Within HSE12, Zr2S3 (C2/m) is found to have an electronic DOS in a window of about ±0.4 eV centered on the Fermi energy of 0.344 states/eV per atom.
A neutral missing Rh atom (6-fold site) in La₃Rh₇Au₂ (#12) (36 atoms/cell) was studied in HSE06 hybrid DFT, where its electronic DOS in a window of about ±0.4 eV centered on the Fermi energy equals 0.507 states/eV per atom.
Within DFT (PBEsol), Li substituting for Zn in Sc₂ZnAl₃ (#25) (dopant: Li, 12.5%) is found to have an electronic DOS in a window of about ±0.4 eV centered on the Fermi energy of 0.514 states/eV per atom.
Au substituting for In in Mg₅Zn₂In (#69) (on 1 of 4 sublattice sites) was studied in HSE12, where its electronic DOS in a window of about ±0.4 eV centered on the Fermi energy equals 0.293 states/eV per atom.
Gd substituting for La in LaYIrZn (#216) (on 1 of 8 sublattice sites) was studied in HSE06 hybrid DFT, where its electronic DOS in a window of about ±0.4 eV centered on the Fermi energy equals 0.447 states/eV per atom, its spin polarization around the Fermi energy equals -0.19 %, its total spin moment m_s of the cell equals 7.16 Bohr magnetons and its maximum spin magnetic moment on a single atom equals 7.125 Bohr magnetons.
Within HSE06 hybrid DFT, a neutral Ga antisite on the C site in Ti₂GaC (#166) (28 atoms/cell) is found to have an electronic DOS in a window of about ±0.4 eV centered on the Fermi energy of 0.296 states/eV per atom.
Within vdW-DF3-opt2, Al3N2As (P63mc) is found to have an electronic DOS in a window of about ±0.4 eV centered on the Fermi energy of 0.119 states/eV per atom.
A neutral missing Al atom (site 2 of 3) in NbRu₅NiAl₅ (#119) (24 atoms/cell) was studied in DFT (PBEsol), where its electronic DOS in a window of about ±0.4 eV centered on the Fermi energy equals 0.614 states/eV per atom.
Pb substituting for Mg in Sr₂Mg₂SiGe (#99) (on 1 of 8 sublattice sites) was studied in vdW-DF-cx, where its electronic DOS in a window of about ±0.4 eV centered on the Fermi energy equals 0.281 states/eV per atom.
Within DFT (PBEsol), a neutral missing S atom (site 1 of 3) in Ba₃Nb₂S₇ (#139) (24 atoms/cell) (remark: doubtful: the average over energy may be far from the value at the Fermi level itself, and can even change the other way) is found to have an electronic DOS in a window of about ±0.4 eV centered on the Fermi energy of 0.471 states/eV per atom.
W substituting for V (site 2 of 4) in HfTa3V4C8 (Pm) (1 in 8) was studied in r2SCAN+SOC, where its electronic DOS in a window of about ±0.4 eV centered on the Fermi energy equals 0.402 states/eV per atom.
Within DFT (PBEsol), a neutral missing Ti atom in LaTi₂Zn₉ (#12) (36 atoms/cell) is found to have an electronic DOS in a window of about ±0.4 eV centered on the Fermi energy of 0.580 states/eV per atom, a spin polarization around the Fermi energy of -5.40 %, a total spin moment m_s of the cell of 4.749 Bohr magnetons and a maximum spin magnetic moment on a single atom of 0.778 Bohr magnetons.